First-principles data

monoclinic HfO₂ (P2₁/c), F_O-V_O, most stable configuration of each charge state by DD-r2SCAN (remark: not checked against measurements) => lowest principal value of the elastic dipole (positive if it expands the crystal) (charge -1, Fermi level at the valence band top) -1.9 eV, middle principal value of the elastic dipole (positive if it expands the crystal) (charge -1, Fermi level at the valence band top) -0.6 eV, highest principal value of the elastic dipole (positive if it expands the crystal) (charge -1, Fermi level at the valence band top) 8.2 eV
InGaZnO₄ (P2/m), point defect Ir_Ga, ordered-cation model, ground-state structure for each q by HSE06 hybrid DFT (remark: not checked against measurements) => lowest principal value of the elastic dipole (positive if it expands the crystal) (charge +2, Fermi level at the valence band top) 5.9 eV, middle principal value of the elastic dipole (positive if it expands the crystal) (charge +2, Fermi level at the valence band top) 9.4 eV, highest principal value of the elastic dipole (positive if it expands the crystal) (charge +2, Fermi level at the valence band top) 13.7 eV
monoclinic Ga₂O₃, Si_Ga-Oᵢ, most stable configuration of each charge state by r2SCAN meta-GGA (remark: not checked against measurements) => lowest principal value of the elastic dipole (positive if it expands the crystal) (charge -1, Fermi level at the valence band top) 3.8 eV, middle principal value of the elastic dipole (positive if it expands the crystal) (charge -1, Fermi level at the valence band top) 8.8 eV, highest principal value of the elastic dipole (positive if it expands the crystal) (charge -1, Fermi level at the valence band top) 9.8 eV
4H-SiC, point defect F_C, most stable configuration of each charge state by HSE06 hybrid DFT (remark: not checked against measurements) => lowest principal value of the elastic dipole (positive if it expands the crystal) (charge 0) -6.3 eV, middle principal value of the elastic dipole (positive if it expands the crystal) (charge 0) 12.2 eV, highest principal value of the elastic dipole (positive if it expands the crystal) (charge 0) 20.2 eV